Relaxed structures from a DFT study of Co substituting for W at the (114)[1-10] symmetric tilt grain boundary in C11b WSi2

They can include metastable forms and reference structures, such as a clean host or a free molecule. Learned potentials proposed many of the starting structures, and made any amorphous part.

A periodic cell (CoSi96W47), relaxed in r2SCAN with the first 24 atoms held:
144
Lattice="6.8128 -5.9878 0 6.8128 5.9878 0 0 0 24.0096" pbc="T T T"
Si 7.663 -3.423 0.211
Si 5.392 2.565 0.211
Si 9.934 2.565 0.211
W 2.41 -1.005 0.593
W 6.952 -1.005 0.593
W 11.494 -1.005 0.593
Si 2.732 1.498 1.086
Si 7.274 1.498 1.086
Si 11.815 1.498 1.086
Si 4.811 -1.777 1.706
Si 9.353 -1.777 1.706
Si 7.082 4.211 1.706
Si 1.899 0.114 22.129
Si 6.441 0.114 22.129
Si 10.982 0.114 22.129
Si 6.487 -2.533 22.416
Si 4.215 3.455 22.416
Si 8.757 3.455 22.416
W 6.388 -5.093 22.952
W 4.117 0.895 22.952
W 8.659 0.895 22.952
Si 4.546 -1.522 23.356
Si 9.088 -1.522 23.356
Si 6.817 4.466 23.356
W 7.196 -5.242 2.115
W 4.927 0.747 2.114
W 9.468 0.745 2.115
Si 7.099 -2.686 2.594
Si 4.828 3.303 2.596
Si 9.37 3.302 2.593
Si 2.609 -0.101 3.074
Si 7.152 -0.103 3.073
Si 11.692 -0.103 3.075
W 4.859 -3.529 3.569
W 9.402 -3.526 3.572
W 7.131 2.461 3.57
Si 4.869 -0.945 4.095
Si 9.412 -0.944 4.104
Si 7.14 5.045 4.102
Si 7.131 -4.381 4.549
Si 4.86 1.611 4.547
Si 9.402 1.606 4.548
W 2.597 -1.813 5.054
W 7.139 -1.813 5.056
W 4.868 4.174 5.067
Si 7.135 0.749 5.558
Si 11.673 0.745 5.565
Si 2.588 0.752 5.565
Si 4.862 -2.671 6.027
Si 9.402 -2.66 6.049
Si 7.131 3.324 6.039
W 0.316 -0.094 6.532
W 4.863 -0.093 6.527
W 9.403 -0.093 6.538
Si 7.13 -3.512 7.058
Si 4.857 2.486 7.063
Si 9.4 2.481 7.051
Si 2.582 -0.928 7.531
Si 7.131 -0.935 7.535
Si 11.664 -0.94 7.556
W 2.592 1.619 8.04
W 7.116 1.611 8.027
W 11.662 1.608 8.028
Si 4.846 -1.801 8.459
Si 9.38 -1.779 8.546
Si 7.111 4.212 8.524
Si 4.863 0.748 8.938
Si 7.148 -5.239 8.983
Si 9.386 0.762 8.985
W 7.092 -2.658 9.474
W 4.823 3.303 9.515
W 9.369 3.344 9.461
Si 2.633 -0.137 10.132
Si 7.053 -0.148 10.109
Si 11.673 -0.145 10.142
Si 4.839 -3.445 10.381
Si 7.136 2.493 10.401
Si 9.416 -3.462 10.452
Co 4.886 -0.973 10.588
W 9.399 -0.866 10.991
W 7.22 5.068 10.954
Si 6.778 -4.483 11.33
Si 4.52 1.249 11.341
Si 9.134 1.613 11.35
Si 8.152 -2.574 12.215
Si 3.868 -2.371 12.184
Si 5.897 3.356 12.178
W 6.765 0.951 12.534
W 2.067 1.028 12.632
W 11.223 1.069 12.588
Si 1.871 -1.487 13.067
Si 10.915 -1.476 13.073
Si 6.382 -1.514 13.176
Si 6.544 -4.177 13.711
Si 4.255 1.785 13.686
Si 8.852 1.792 13.702
W 8.739 -0.726 14.144
W 6.45 5.242 14.093
W 4.203 -0.742 14.156
Si 4.271 -3.289 14.608
Si 8.804 -3.289 14.611
Si 6.537 2.688 14.578
Si 1.939 0.109 15.08
Si 6.494 0.121 15.084
Si 11.043 0.105 15.081
W 6.51 -2.46 15.613
W 4.238 3.53 15.572
W 8.775 3.533 15.55
Si 6.493 -5.037 16.102
Si 4.226 0.957 16.108
Si 8.768 0.952 16.106
Si 6.503 4.378 16.54
Si 4.227 -1.599 16.56
Si 8.777 -1.605 16.57
W 8.761 -4.177 17.071
W 6.494 1.819 17.064
W 11.031 1.814 17.069
Si 1.947 -0.754 17.569
Si 11.034 -0.751 17.567
Si 6.492 -0.747 17.577
Si 4.218 2.662 18.047
Si 8.761 2.662 18.046
Si 6.491 -3.327 18.059
W 4.213 0.087 18.538
W 8.76 0.09 18.542
W 13.299 0.085 18.531
Si 4.213 -2.485 19.068
Si 8.754 -2.485 19.069
Si 6.483 3.502 19.063
Si 1.942 0.926 19.547
Si 6.485 0.93 19.544
Si 11.029 0.926 19.547
W 1.935 -1.625 20.032
W 6.477 -1.626 20.038
W 11.02 -1.626 20.033
Si 6.491 -4.222 20.524
Si 4.221 1.768 20.524
Si 8.762 1.768 20.523
Si 4.187 -0.764 20.983
Si 8.73 -0.763 20.983
Si 6.459 5.223 20.982
W 4.239 -3.345 21.502
W 8.781 -3.346 21.502
W 6.51 2.644 21.502

A periodic cell (CoSi96W47), relaxed in r2SCAN with the first 24 atoms held:
144
Lattice="6.8128 -5.9878 0 6.8128 5.9878 0 0 0 24.0096" pbc="T T T"
Si 7.663 -3.423 0.211
Si 5.392 2.565 0.211
Si 9.934 2.565 0.211
W 2.41 -1.005 0.593
W 6.952 -1.005 0.593
W 11.494 -1.005 0.593
Si 2.732 1.498 1.086
Si 7.274 1.498 1.086
Si 11.815 1.498 1.086
Si 4.811 -1.777 1.706
Si 9.353 -1.777 1.706
Si 7.082 4.211 1.706
Si 1.899 0.114 22.129
Si 6.441 0.114 22.129
Si 10.982 0.114 22.129
Si 6.487 -2.533 22.416
Si 4.215 3.455 22.416
Si 8.757 3.455 22.416
W 6.388 -5.093 22.952
W 4.117 0.895 22.952
W 8.659 0.895 22.952
Si 4.546 -1.522 23.356
Si 9.088 -1.522 23.356
Si 6.817 4.466 23.356
W 7.194 -5.234 2.112
W 4.923 0.755 2.111
W 9.467 0.755 2.112
Si 7.097 -2.675 2.594
Si 4.825 3.313 2.597
Si 9.368 3.314 2.597
Si 2.604 -0.087 3.077
Si 7.147 -0.087 3.075
Si 11.689 -0.09 3.076
W 4.855 -3.512 3.568
W 9.396 -3.511 3.57
W 7.126 2.478 3.57
Si 4.863 -0.922 4.101
Si 9.406 -0.923 4.101
Si 7.134 5.064 4.104
Si 7.125 -4.36 4.549
Si 9.395 1.63 4.55
Si 4.853 1.63 4.551
W 2.588 -1.787 5.06
W 7.133 -1.789 5.053
W 4.861 4.199 5.061
Si 2.579 0.779 5.57
Si 7.124 0.78 5.566
Si 11.665 0.775 5.561
Si 4.852 -2.635 6.036
Si 9.393 -2.634 6.043
Si 7.122 3.355 6.047
W 0.306 -0.061 6.54
W 4.848 -0.057 6.524
W 9.394 -0.06 6.529
Si 7.117 -3.471 7.052
Si 4.845 2.516 7.066
Si 9.389 2.521 7.063
Si 2.57 -0.894 7.546
Si 7.115 -0.89 7.529
Si 11.656 -0.902 7.54
W 11.651 1.65 8.017
W 2.574 1.655 8.035
W 7.11 1.662 8.029
Si 4.828 -1.736 8.504
Si 9.374 -1.732 8.523
Si 7.099 4.247 8.542
Si 7.117 -5.184 8.984
Si 4.849 0.804 8.977
Si 9.383 0.81 8.977
W 7.084 -2.614 9.442
W 4.808 3.377 9.519
W 9.352 3.379 9.491
Si 2.561 -0.092 10.116
Si 7.122 -0.093 10.101
Si 11.654 -0.085 10.082
Si 4.866 -3.431 10.39
Si 9.325 -3.404 10.442
Si 7.121 2.564 10.436
W 4.882 -0.863 10.919
W 9.408 -0.855 10.934
W 7.136 5.155 11
Si 6.876 -4.336 11.351
Si 4.525 1.55 11.351
Si 9.119 1.578 11.388
Si 3.738 -2.585 12.246
Si 5.84 3.432 12.22
Si 8.351 -2.455 12.438
W 11.393 1.011 12.507
W 2.142 1.044 12.622
W 6.736 0.974 12.576
Si 6.314 -1.53 12.94
Si 1.839 -1.505 13.067
Si 10.741 -1.416 13.113
Si 6.619 -4.217 13.731
Si 4.299 1.776 13.725
Si 8.894 1.535 13.768
W 4.199 -0.759 14.109
W 6.455 5.225 14.114
Co 8.741 -0.863 14.459
Si 4.301 -3.33 14.574
Si 6.565 2.654 14.574
Si 8.83 -3.318 14.677
Si 6.567 0.035 15.026
Si 1.953 0.058 15.079
Si 11.018 0.077 15.053
W 6.519 -2.495 15.604
W 4.249 3.51 15.591
W 8.799 3.464 15.56
Si 6.498 -5.078 16.106
Si 4.253 0.912 16.104
Si 8.772 0.9 16.148
Si 4.246 -1.635 16.539
Si 6.519 4.346 16.545
Si 8.776 -1.655 16.615
W 6.507 1.774 17.049
W 8.776 -4.213 17.078
W 11.033 1.78 17.053
Si 1.961 -0.788 17.561
Si 6.492 -0.779 17.566
Si 11.046 -0.778 17.57
Si 6.495 -3.349 18.045
Si 4.231 2.637 18.049
Si 8.768 2.64 18.04
W 4.219 0.062 18.537
W 8.763 0.062 18.542
W 13.31 0.062 18.536
Si 4.218 -2.506 19.061
Si 8.76 -2.512 19.078
Si 6.491 3.48 19.06
Si 6.487 0.907 19.546
Si 11.036 0.908 19.545
Si 1.951 0.901 19.552
W 1.94 -1.646 20.027
W 6.482 -1.642 20.036
W 11.026 -1.643 20.036
Si 6.495 -4.234 20.523
Si 4.225 1.753 20.523
Si 8.766 1.756 20.524
Si 4.191 -0.776 20.982
Si 8.732 -0.778 20.989
Si 6.462 5.212 20.982
W 4.242 -3.353 21.498
W 8.784 -3.355 21.502
W 6.514 2.634 21.497

A periodic cell (CoSi96W47), relaxed in r2SCAN with the first 24 atoms held:
144
Lattice="6.8128 -5.9878 0 6.8128 5.9878 0 0 0 24.0096" pbc="T T T"
Si 7.663 -3.423 0.211
Si 5.392 2.565 0.211
Si 9.934 2.565 0.211
W 2.41 -1.005 0.593
W 6.952 -1.005 0.593
W 11.494 -1.005 0.593
Si 2.732 1.498 1.086
Si 7.274 1.498 1.086
Si 11.815 1.498 1.086
Si 4.811 -1.777 1.706
Si 9.353 -1.777 1.706
Si 7.082 4.211 1.706
Si 1.899 0.114 22.129
Si 6.441 0.114 22.129
Si 10.982 0.114 22.129
Si 6.487 -2.533 22.416
Si 4.215 3.455 22.416
Si 8.757 3.455 22.416
W 6.388 -5.093 22.952
W 4.117 0.895 22.952
W 8.659 0.895 22.952
Si 4.546 -1.522 23.356
Si 9.088 -1.522 23.356
Si 6.817 4.466 23.356
W 7.212 -5.238 2.121
W 4.942 0.75 2.119
W 9.484 0.75 2.12
Si 7.113 -2.681 2.598
Si 4.842 3.305 2.597
Si 9.384 3.307 2.6
Si 2.628 -0.098 3.079
Si 7.172 -0.097 3.078
Si 11.713 -0.098 3.078
W 4.882 -3.522 3.574
W 9.424 -3.523 3.574
W 7.153 2.466 3.575
Si 4.899 -0.938 4.105
Si 9.441 -0.937 4.106
Si 7.17 5.051 4.109
Si 7.161 -4.373 4.557
Si 4.889 1.614 4.554
Si 9.431 1.615 4.556
W 2.631 -1.805 5.072
W 7.174 -1.806 5.069
W 4.902 4.18 5.068
Si 2.627 0.755 5.572
Si 7.17 0.757 5.572
Si 11.712 0.757 5.569
Si 4.902 -2.657 6.046
Si 9.443 -2.659 6.047
Si 7.172 3.334 6.053
W 0.364 -0.082 6.548
W 4.903 -0.085 6.536
W 9.447 -0.085 6.538
Si 7.18 -3.496 7.071
Si 4.908 2.485 7.065
Si 9.448 2.491 7.073
Si 11.72 -0.927 7.541
Si 2.635 -0.921 7.564
Si 7.176 -0.921 7.55
W 7.183 1.628 8.042
W 11.722 1.627 8.035
W 2.639 1.62 8.052
Si 4.897 -1.782 8.521
Si 9.442 -1.767 8.521
Si 7.172 4.229 8.549
Si 7.192 -5.206 9
Si 4.944 0.754 8.972
Si 9.463 0.767 8.983
W 7.165 -2.65 9.51
W 4.881 3.34 9.499
W 9.413 3.334 9.525
Si 11.734 -0.103 10.088
Si 2.658 -0.128 10.165
Si 7.216 -0.109 10.158
Si 4.914 -3.478 10.437
Si 9.46 -3.443 10.419
Si 7.155 2.532 10.436
W 5.004 -0.941 10.938
W 9.545 -0.915 10.946
W 7.203 5.146 10.993
Si 4.514 1.445 11.327
Si 6.941 -4.416 11.413
Si 9.108 1.502 11.384
Si 3.664 -2.574 12.219
Si 8.274 -2.573 12.249
Si 5.933 3.412 12.21
W 11.322 0.952 12.549
W 6.601 1.009 12.633
Co 2.16 1.205 12.692
Si 6.342 -1.5 13.074
Si 10.871 -1.526 13.095
Si 1.805 -1.354 13.052
Si 6.568 -4.241 13.743
Si 4.21 1.796 13.684
Si 8.739 1.811 13.699
W 8.673 -0.753 14.107
W 4.134 -0.718 14.076
W 6.336 5.201 14.146
Si 4.239 -3.309 14.574
Si 8.769 -3.296 14.603
Si 6.483 2.678 14.593
Si 1.875 0.124 15.022
Si 6.447 0.101 15.078
Si 10.97 0.113 15.073
W 6.468 -2.472 15.559
W 4.179 3.517 15.573
W 8.739 3.527 15.558
Si 6.434 -5.07 16.116
Si 4.177 0.947 16.088
Si 8.719 0.948 16.097
Si 4.182 -1.608 16.524
Si 8.73 -1.61 16.549
Si 6.458 4.366 16.562
W 8.715 -4.184 17.047
W 6.45 1.803 17.066
W 10.989 1.809 17.054
Si 1.913 -0.753 17.55
Si 6.452 -0.758 17.564
Si 10.996 -0.756 17.569
Si 6.452 -3.333 18.041
Si 4.183 2.655 18.044
Si 8.726 2.662 18.035
W 4.184 0.082 18.523
W 8.725 0.081 18.528
W 13.268 0.082 18.539
Si 4.185 -2.488 19.057
Si 8.727 -2.491 19.061
Si 6.456 3.495 19.064
Si 1.919 0.92 19.542
Si 6.461 0.921 19.543
Si 11.001 0.923 19.542
W 1.916 -1.629 20.026
W 6.458 -1.63 20.026
W 10.998 -1.629 20.029
Si 6.475 -4.223 20.521
Si 4.203 1.764 20.52
Si 8.746 1.765 20.519
Si 4.173 -0.768 20.978
Si 8.715 -0.767 20.98
Si 6.445 5.219 20.983
W 4.229 -3.345 21.497
W 8.771 -3.346 21.499
W 6.5 2.64 21.5

A periodic cell (CoSi96W47, net moment 1.6 μB), relaxed in r2SCAN with the first 24 atoms held:
144
Lattice="6.8128 -5.9878 0 6.8128 5.9878 0 0 0 24.0096" pbc="T T T"
Si 7.663 -3.423 0.211
Si 5.392 2.565 0.211
Si 9.934 2.565 0.211
W 2.41 -1.005 0.593
W 6.952 -1.005 0.593
W 11.494 -1.005 0.593
Si 2.732 1.498 1.086
Si 7.274 1.498 1.086
Si 11.815 1.498 1.086
Si 4.811 -1.777 1.706
Si 9.353 -1.777 1.706
Si 7.082 4.211 1.706
Si 1.899 0.114 22.129
Si 6.441 0.114 22.129
Si 10.982 0.114 22.129
Si 6.487 -2.533 22.416
Si 4.215 3.455 22.416
Si 8.757 3.455 22.416
W 6.388 -5.093 22.952
W 4.117 0.895 22.952
W 8.659 0.895 22.952
Si 4.546 -1.522 23.356
Si 9.088 -1.522 23.356
Si 6.817 4.466 23.356
W 7.206 -5.241 2.117
W 4.935 0.747 2.118
W 9.477 0.747 2.117
Si 7.106 -2.684 2.594
Si 4.835 3.303 2.596
Si 9.377 3.304 2.595
Si 2.62 -0.101 3.074
Si 7.162 -0.101 3.074
Si 11.704 -0.102 3.073
W 4.872 -3.526 3.567
W 9.413 -3.526 3.57
W 7.143 2.459 3.572
Si 4.882 -0.941 4.101
Si 9.43 -0.942 4.101
Si 7.156 5.044 4.103
Si 7.146 -4.377 4.549
Si 9.418 1.61 4.549
Si 4.876 1.61 4.55
W 2.618 -1.812 5.06
W 7.156 -1.811 5.071
W 4.885 4.172 5.061
Si 2.608 0.75 5.564
Si 11.696 0.747 5.557
Si 7.156 0.753 5.566
Si 4.878 -2.666 6.038
Si 9.426 -2.665 6.043
Si 7.155 3.323 6.042
W 0.344 -0.094 6.527
W 4.887 -0.092 6.54
W 9.424 -0.096 6.535
Si 7.147 -3.516 7.047
Si 4.885 2.482 7.063
Si 9.427 2.484 7.059
Si 2.614 -0.932 7.546
Si 7.156 -0.931 7.534
Si 11.693 -0.936 7.544
W 2.595 1.628 8.04
W 7.165 1.6 8.03
W 11.703 1.615 8.015
Si 4.89 -1.785 8.516
Si 9.4 -1.779 8.523
Si 7.144 4.208 8.518
Si 7.166 -5.226 8.967
Si 4.918 0.758 8.983
Si 9.453 0.761 8.982
Co 7.084 -2.676 9.325
W 4.844 3.33 9.49
W 9.393 3.334 9.49
Si 2.664 -0.13 10.131
Si 11.741 -0.122 10.113
Si 7.23 -0.162 10.158
Si 4.947 -3.44 10.38
Si 9.344 -3.429 10.405
Si 7.137 2.511 10.407
W 5.003 -0.922 10.919
W 9.54 -0.906 10.942
W 7.254 5.082 10.928
Si 4.482 1.495 11.342
Si 9.072 1.504 11.347
Si 6.783 -4.496 11.36
Si 3.685 -2.577 12.173
Si 5.951 3.429 12.188
Si 8.346 -2.523 12.339
W 2.076 1.043 12.605
W 6.603 1.024 12.631
W 11.194 1.008 12.609
Si 1.824 -1.485 13.076
Si 6.389 -1.494 13.069
Si 10.912 -1.487 13.108
Si 6.533 -4.194 13.717
Si 4.257 1.783 13.707
Si 8.788 1.8 13.698
W 4.169 -0.743 14.098
W 8.707 -0.722 14.132
W 6.427 5.253 14.11
Si 4.239 -3.292 14.591
Si 8.787 -3.305 14.636
Si 6.504 2.696 14.603
Si 1.931 0.103 15.076
Si 6.467 0.107 15.084
Si 11.015 0.115 15.085
W 6.481 -2.455 15.574
W 4.208 3.534 15.579
W 8.751 3.535 15.568
Si 6.47 -5.042 16.105
Si 4.202 0.946 16.102
Si 8.741 0.955 16.108
Si 4.207 -1.606 16.544
Si 8.748 -1.602 16.561
Si 6.478 4.382 16.552
W 8.741 -4.177 17.071
W 6.466 1.813 17.071
W 11.011 1.814 17.067
Si 1.931 -0.752 17.567
Si 6.47 -0.751 17.569
Si 11.014 -0.751 17.571
Si 6.472 -3.326 18.047
Si 8.742 2.663 18.046
Si 4.2 2.661 18.05
W 4.198 0.086 18.534
W 8.74 0.087 18.538
W 13.283 0.087 18.536
Si 4.198 -2.486 19.063
Si 8.74 -2.487 19.067
Si 6.469 3.502 19.065
Si 1.931 0.924 19.549
Si 6.472 0.926 19.547
Si 11.014 0.927 19.546
W 1.925 -1.626 20.034
W 6.467 -1.626 20.033
W 11.008 -1.626 20.035
Si 6.482 -4.221 20.522
Si 4.211 1.767 20.523
Si 8.753 1.767 20.523
Si 4.18 -0.765 20.982
Si 8.722 -0.765 20.983
Si 6.451 5.223 20.983
W 4.234 -3.345 21.502
W 8.775 -3.345 21.503
W 6.504 2.643 21.503

A periodic cell (CoSi96W47, net moment 1.6 μB), relaxed in r2SCAN with the first 24 atoms held:
144
Lattice="6.8128 -5.9878 0 6.8128 5.9878 0 0 0 24.0096" pbc="T T T"
Si 7.663 -3.423 0.211
Si 5.392 2.565 0.211
Si 9.934 2.565 0.211
W 2.41 -1.005 0.593
W 6.952 -1.005 0.593
W 11.494 -1.005 0.593
Si 2.732 1.498 1.086
Si 7.274 1.498 1.086
Si 11.815 1.498 1.086
Si 4.811 -1.777 1.706
Si 9.353 -1.777 1.706
Si 7.082 4.211 1.706
Si 1.899 0.114 22.129
Si 6.441 0.114 22.129
Si 10.982 0.114 22.129
Si 6.487 -2.533 22.416
Si 4.215 3.455 22.416
Si 8.757 3.455 22.416
W 6.388 -5.093 22.952
W 4.117 0.895 22.952
W 8.659 0.895 22.952
Si 4.546 -1.522 23.356
Si 9.088 -1.522 23.356
Si 6.817 4.466 23.356
W 7.203 -5.239 2.115
W 4.932 0.749 2.115
W 9.474 0.749 2.115
Si 7.104 -2.682 2.597
Si 4.833 3.306 2.597
Si 9.375 3.306 2.596
Si 2.616 -0.097 3.077
Si 7.158 -0.098 3.076
Si 11.7 -0.098 3.077
W 4.868 -3.523 3.571
W 9.41 -3.522 3.571
W 7.139 2.466 3.57
Si 4.88 -0.937 4.102
Si 9.422 -0.937 4.105
Si 7.151 5.051 4.104
Si 7.142 -4.373 4.552
Si 4.871 1.615 4.551
Si 9.413 1.614 4.551
W 2.61 -1.805 5.063
W 7.151 -1.806 5.064
W 4.881 4.183 5.065
Si 2.605 0.758 5.568
Si 7.146 0.757 5.565
Si 11.688 0.757 5.569
Si 4.876 -2.659 6.043
Si 9.418 -2.657 6.047
Si 7.148 3.332 6.043
W 0.335 -0.082 6.535
W 4.877 -0.083 6.53
W 9.418 -0.083 6.537
Si 7.146 -3.5 7.064
Si 4.876 2.491 7.064
Si 9.418 2.488 7.061
Si 2.602 -0.922 7.545
Si 7.144 -0.925 7.542
Si 11.684 -0.923 7.551
W 2.606 1.628 8.036
W 7.149 1.628 8.029
W 11.688 1.626 8.037
Si 4.858 -1.77 8.512
Si 9.4 -1.77 8.528
Si 7.131 4.218 8.52
Si 7.165 -5.227 8.981
Si 4.891 0.766 8.975
Si 9.433 0.766 8.984
W 7.108 -2.648 9.501
W 4.835 3.342 9.504
W 9.381 3.342 9.497
Si 2.634 -0.113 10.138
Si 7.167 -0.117 10.104
Si 11.703 -0.123 10.149
Si 4.86 -3.455 10.422
Si 9.389 -3.453 10.43
Si 7.126 2.526 10.415
W 4.957 -0.896 10.926
W 7.23 5.08 10.95
W 9.464 -0.902 10.965
Si 6.792 -4.486 11.346
Si 4.525 1.508 11.353
Si 9.078 1.526 11.351
Si 3.685 -2.554 12.214
Si 5.957 3.416 12.229
Si 8.214 -2.573 12.268
W 6.677 0.998 12.592
W 11.188 1.029 12.635
W 2.073 1.015 12.652
Si 1.807 -1.5 13.092
Si 6.317 -1.498 13.071
Si 10.901 -1.496 13.086
Si 6.535 -4.175 13.714
Si 4.249 1.796 13.707
Si 8.829 1.79 13.71
W 4.168 -0.744 14.111
W 8.704 -0.745 14.133
W 6.431 5.263 14.129
Si 4.277 -3.275 14.615
Si 8.781 -3.296 14.633
Si 6.518 2.679 14.606
Si 1.922 0.098 15.099
Si 6.467 0.06 15.076
Si 11.009 0.098 15.09
W 4.218 3.523 15.58
W 8.754 3.528 15.578
Co 6.492 -2.481 15.653
Si 6.477 -5.03 16.108
Si 4.205 0.943 16.096
Si 8.745 0.941 16.097
Si 4.227 -1.623 16.544
Si 8.728 -1.625 16.542
Si 6.484 4.379 16.548
W 8.742 -4.18 17.075
W 6.472 1.787 17.062
W 11.022 1.814 17.062
Si 1.937 -0.761 17.569
Si 6.473 -0.756 17.574
Si 11.014 -0.761 17.567
Si 6.479 -3.334 18.035
Si 4.207 2.661 18.046
Si 8.745 2.66 18.044
W 4.205 0.078 18.524
W 8.741 0.077 18.524
W 13.285 0.078 18.536
Si 4.198 -2.494 19.064
Si 8.748 -2.493 19.066
Si 6.473 3.497 19.062
Si 6.476 0.923 19.544
Si 11.021 0.921 19.547
Si 1.93 0.918 19.553
W 1.929 -1.632 20.033
W 6.469 -1.63 20.018
W 11.01 -1.631 20.033
Si 6.484 -4.221 20.519
Si 4.213 1.765 20.523
Si 8.756 1.763 20.522
Si 4.18 -0.768 20.983
Si 8.726 -0.767 20.983
Si 6.453 5.22 20.982
W 4.236 -3.347 21.5
W 8.776 -3.347 21.501
W 6.506 2.638 21.495

A slab (CoSi96W47), relaxed in r2SCAN with the first 24 atoms held:
144
Lattice="6.8128 -5.9878 0 6.8128 5.9878 0 0 0 37.21" pbc="T T F"
Si 1.984 0.124 16.901
Si 6.526 0.124 16.901
Si 11.068 0.124 16.901
Si 6.538 -2.527 17.208
Si 4.267 3.461 17.208
Si 8.809 3.461 17.208
W 6.48 -5.102 17.763
W 4.209 0.886 17.763
W 8.751 0.886 17.763
Si 4.564 -1.54 18.155
Si 9.106 -1.54 18.155
Si 6.835 4.448 18.155
Si 7.688 -3.392 19.041
Si 5.416 2.596 19.041
Si 9.958 2.596 19.041
W 2.389 -0.975 19.374
W 6.931 -0.975 19.374
W 11.473 -0.975 19.374
Si 2.749 1.519 19.88
Si 7.291 1.519 19.88
Si 11.833 1.519 19.88
Si 4.812 -1.76 20.519
Si 9.355 -1.76 20.519
Si 7.083 4.228 20.519
Si 6.554 -5.511 6.496
Si 4.283 0.477 6.496
Si 8.825 0.477 6.496
W 2.011 0.802 7.521
W 6.553 0.802 7.521
W 11.095 0.802 7.521
Si 1.989 -1.669 7.926
Si 6.531 -1.669 7.926
Si 11.073 -1.669 7.926
Si 6.547 -4.018 8.267
Si 4.276 1.97 8.267
Si 8.818 1.97 8.267
W 4.269 -0.77 8.922
W 8.811 -0.77 8.922
W 6.54 5.218 8.922
Si 4.272 -3.313 9.293
Si 8.814 -3.313 9.293
Si 6.543 2.674 9.293
Si 1.999 0.069 9.886
Si 6.541 0.069 9.886
Si 11.083 0.069 9.886
W 6.542 -2.484 10.413
W 4.271 3.503 10.413
W 8.813 3.503 10.413
Si 6.541 -5.044 10.832
Si 4.27 0.944 10.832
Si 8.812 0.944 10.832
Si 4.27 -1.64 11.351
Si 8.812 -1.64 11.351
Si 6.541 4.347 11.351
W 8.813 -4.191 11.863
W 6.542 1.797 11.863
W 11.084 1.797 11.863
Si 2 -0.769 12.36
Si 6.541 -0.769 12.36
Si 11.083 -0.769 12.36
Si 6.542 -3.347 12.845
Si 4.271 2.641 12.845
Si 8.813 2.641 12.845
W 4.27 0.079 13.333
W 8.812 0.079 13.333
W 13.354 0.079 13.333
Si 4.269 -2.494 13.857
Si 8.811 -2.494 13.857
Si 6.54 3.494 13.857
Si 2.001 0.923 14.329
Si 6.542 0.923 14.329
Si 11.084 0.923 14.329
W 1.998 -1.629 14.84
W 6.54 -1.629 14.84
W 11.082 -1.629 14.84
Si 6.549 -4.224 15.323
Si 4.278 1.764 15.323
Si 8.82 1.764 15.322
Si 4.258 -0.766 15.773
Si 8.8 -0.766 15.773
Si 6.529 5.222 15.773
W 4.295 -3.345 16.298
W 8.837 -3.345 16.298
W 6.566 2.643 16.298
W 7.212 -5.219 20.922
W 4.94 0.768 20.922
W 9.481 0.769 20.922
Si 7.103 -2.66 21.407
Si 4.834 3.329 21.407
Si 9.376 3.327 21.407
Si 2.626 -0.078 21.881
Si 7.165 -0.078 21.881
Si 11.708 -0.076 21.883
W 4.872 -3.505 22.367
W 9.415 -3.504 22.368
W 7.141 2.484 22.367
Si 4.888 -0.916 22.923
Si 9.43 -0.914 22.921
Si 7.16 5.074 22.922
Si 7.147 -4.355 23.366
Si 4.876 1.634 23.363
Si 9.421 1.632 23.366
W 2.62 -1.788 23.856
W 7.162 -1.787 23.857
W 4.891 4.204 23.859
Si 2.606 0.775 24.374
Si 7.161 0.775 24.373
Si 11.695 0.775 24.387
Si 9.428 -2.638 24.849
Si 7.159 3.35 24.848
Si 4.887 -2.639 24.854
W 0.35 -0.068 25.352
W 4.886 -0.067 25.353
W 9.422 -0.069 25.352
Si 7.152 -3.503 25.864
Si 4.887 2.498 25.861
Si 9.434 2.485 25.864
Si 2.617 -0.917 26.375
Si 7.154 -0.917 26.375
Si 11.699 -0.908 26.381
W 2.624 1.643 26.796
W 7.151 1.643 26.795
W 11.7 1.633 26.798
Si 4.887 -1.795 27.318
Si 9.425 -1.784 27.33
Si 7.163 4.204 27.33
Si 7.156 -5.171 27.933
Si 4.887 0.838 27.899
Si 9.431 0.816 27.933
W 7.158 -2.63 28.282
W 4.887 3.386 28.281
W 9.429 3.356 28.281
Si 2.653 0.122 28.915
Si 7.123 0.12 28.913
Si 11.7 0.152 28.946
Si 9.489 -3.518 29.276
Si 4.889 -3.379 29.331
Si 7.096 2.469 29.275
Co 4.888 -0.983 29.424
W 9.357 -1.063 29.705
W 7.238 4.923 29.705
Si 2.871 -1.421 30.612
Si 6.908 -1.422 30.613
Si 11.705 -1.367 30.68
